{"formula": "Ru(0001)-(2×2) with 0.25 ML of O in hcp sites", "case": "surface Ru atom (bonded to 9 Ru, and to 2 C of the adsorbate; 1.1 Å below the adsorbate-free surface's top heavy atom) beside intact adsorbed thiophene, coverage 0.99 per nm²", "xc": "PBEsol ΔSCF on r2SCAN+rVV10 geometries", "remark": "its lab check passed, but had no case like this; partly dissociated, with a bond stretched by over 18%; a bond of the surface opens", "Ru 3d5/2 BE (vs. EF, one-point calibration to experiment) [eV]": 279.89, "Ru 3d5/2 BE shift from the substrate signal [eV]": -0.10}